Simulation summary

PtCuAl<sub>2</sub> [Fm-3m]
functional: isotropic Eliashberg theory in r²SCAN
superconducting critical temperature T<sub>c</sub> from the isotropic Eliashberg equations: 0.2 K

Na<sub>4</sub>HgTlSb [R3m]
functional: isotropic Eliashberg theory in PBEsol
superconducting critical temperature T<sub>c</sub> from the isotropic Eliashberg equations: 0.8 K

Ca<sub>2</sub>Pd [Fm-3m]
functional: isotropic Eliashberg theory in PBEsol
superconducting critical temperature T<sub>c</sub> from the isotropic Eliashberg equations: 0.0 K

Sc<sub>3</sub>MgN [Pm-3m]
functional: isotropic Eliashberg theory in PBEsol
superconducting critical temperature T<sub>c</sub> from the isotropic Eliashberg equations: 1.2 K

RaAgAu [Pmmm]
functional: isotropic Eliashberg theory in PBEsol
superconducting critical temperature T<sub>c</sub> from the isotropic Eliashberg equations: 0.0 K

LuAu<sub>3</sub> [I4/mmm]
functional: isotropic Eliashberg theory in PBEsol
superconducting critical temperature T<sub>c</sub> from the isotropic Eliashberg equations: 0.0 K

Li2PtAl [F-43m]
functional: isotropic Eliashberg theory in PBEsol
superconducting critical temperature T<sub>c</sub> from the isotropic Eliashberg equations: 0.0 K

Ra<sub>3</sub>Pd<sub>2</sub>PtHg<sub>3</sub> [P-62m]
functional: isotropic Eliashberg theory in PBEsol
superconducting critical temperature T<sub>c</sub> from the isotropic Eliashberg equations: 0.0 K

ScBC [P-6m2]
functional: isotropic Eliashberg theory in PBEsol
superconducting critical temperature T<sub>c</sub> from the isotropic Eliashberg equations: 0.0 K

LiNb<sub>2</sub>B<sub>2</sub> [P4/mbm]
functional: isotropic Eliashberg theory in PBEsol
superconducting critical temperature T<sub>c</sub> from the isotropic Eliashberg equations: 2.9 K

CaSn [Cmcm]
functional: isotropic Eliashberg theory in PBEsol
superconducting critical temperature T<sub>c</sub> from the isotropic Eliashberg equations: 0.2 K

LiPtTe [F-43m]
functional: isotropic Eliashberg theory in PBEsol
superconducting critical temperature T<sub>c</sub> from the isotropic Eliashberg equations: 1.7 K

cubic lutetium dihydride
functional: isotropic Eliashberg theory in PBEsol
superconducting critical temperature T<sub>c</sub> from the isotropic Eliashberg equations: 0.0 K

CoNiSi<sub>4</sub> [P4/mmm]
functional: isotropic Eliashberg theory in PBEsol
superconducting critical temperature T<sub>c</sub> from the isotropic Eliashberg equations: 0.0 K

W<sub>2</sub>MoTc [Fm-3m]
functional: isotropic Eliashberg theory in PBEsol
superconducting critical temperature T<sub>c</sub> from the isotropic Eliashberg equations: 9.1 K

Ag<sub>5</sub>GaO<sub>2</sub> [P-3m1]
functional: isotropic Eliashberg theory in PBEsol
superconducting critical temperature T<sub>c</sub> from the isotropic Eliashberg equations: 0.0 K

ordered Ba<sub>0.5</sub>Sr<sub>0.25</sub>Ca<sub>0.25</sub> [Fm-3m]
functional: isotropic Eliashberg theory in PBEsol
superconducting critical temperature T<sub>c</sub> from the isotropic Eliashberg equations: 0.0 K

Zr3AlH [Pm-3m]
functional: isotropic Eliashberg theory in PBEsol
superconducting critical temperature T<sub>c</sub> from the isotropic Eliashberg equations: 2.1 K

RaPd2Cd2 [I4/mmm]
functional: isotropic Eliashberg theory in PBEsol
superconducting critical temperature T<sub>c</sub> from the isotropic Eliashberg equations: 0.0 K

Hf<sub>6</sub>RuPb<sub>2</sub> [P-62m]
functional: isotropic Eliashberg theory in PBEsol
superconducting critical temperature T<sub>c</sub> from the isotropic Eliashberg equations: 2.5 K

Zr<sub>2</sub>RuRh [Fm-3m]
functional: isotropic Eliashberg theory in PBEsol
superconducting critical temperature T<sub>c</sub> from the isotropic Eliashberg equations: 2.6 K

thorium monoantimonide [Fm-3m]
functional: isotropic Eliashberg theory in PBEsol
superconducting critical temperature T<sub>c</sub> from the isotropic Eliashberg equations: 0.0 K

L12 LaPd3 [Pm-3m]
functional: isotropic Eliashberg theory in PBEsol
superconducting critical temperature T<sub>c</sub> from the isotropic Eliashberg equations: 0.0 K

LaAgSi<sub>2</sub> [Cmcm]
functional: isotropic Eliashberg theory in PBEsol
superconducting critical temperature T<sub>c</sub> from the isotropic Eliashberg equations: 0.0 K